HSE06 gives TaKO₂ [P6₃/mmc, no. 194] a computed band gap of 1.9 eV.
r2SCAN+rVV10 gives Ba2(OH)4·3H2O [Pm] a density of 3.56 g/cm³, an energy above competing phases of 39 meV/atom and a cohesive energy of 4.04 eV/atom.
PBE predicts that Ga₂Pd₃ [Pnma, no. 62] has a shear modulus of 34.2 GPa and a Young's modulus of 93 GPa.
the learned potential PET-MAD, at its own relaxed structure and not DFT's predicts that PtCd3Zn [P213] has a volume, as a learned potential alone relaxes it of 17.88 Å³ per atom, a formation energy, as a learned potential alone relaxes it of -0.266 eV per atom and an energy above rivals, as a learned potential alone relaxes it of 25 meV per atom.
r2SCAN+U predicts that MoOsCl₈ [P2, no. 3] has a computed band gap of 0.1 eV.
r2SCAN+U gives MoTi₂NaO₆ [Cm, no. 8] a computed band gap of 2.0 eV.
r2SCAN gives manganese diphosphide [Pnnm, no. 58] a density of 4.77 g/cm³, an energy above competing phases of 45 meV/atom, a cohesive energy of 3.73 eV/atom and a states at Fermi level of 0.31 per eV per atom.
r2SCAN predicts that IrEuNaH₆ [F4̄3m, no. 216] (remark: the magnetic order is undecided) has a largest atomic moment of 6.73 μB, a magnetisation of 0.82 T and a lead of parallel spins over the best other order of 4 meV per magnetic atom.
PBE against the same mixture gives Hf₉S [P6̄m2, no. 187] (compare: mixture) an energy in PBE above the mixture of its competing phases of 24 meV per atom.
r2SCAN predicts that SnInYCl₆ [Pna2₁, no. 33] has a density of 3.04 g/cm³, an energy above competing phases of 75 meV/atom and a cohesive energy of 3.67 eV/atom.
r2SCAN predicts that NaSi₆ [Cmcm, no. 63] has a density of 2.39 g/cm³, an energy above competing phases of 63 meV/atom, a cohesive energy of 4.11 eV/atom and a states at Fermi level of 0.26 per eV per atom. Experimentally, it has a density of 2.395 g/cm³.
r2SCAN predicts that MnK₃O₃Br [P6₃/m, no. 176] has a net moment of 0.0 μB per atom.
HSE06 predicts that Ba₂C₂S [P4/nmm, no. 129] has a computed band gap of 2.7 eV.
r2SCAN predicts that AlCo₂Na₃O₆ [P3̄m1, no. 164] has a density of 4.60 g/cm³, an energy above competing phases of 10 meV/atom and a cohesive energy of 4.76 eV/atom.
r2SCAN predicts that NpScF₈ [P422, no. 89] has a volume of 12 Å³ per atom.
r2SCAN predicts that perovskite lanthanum lutetium oxide has a density of 8.21 g/cm³, an energy above competing phases of -12 meV/atom and a cohesive energy of 7.14 eV/atom.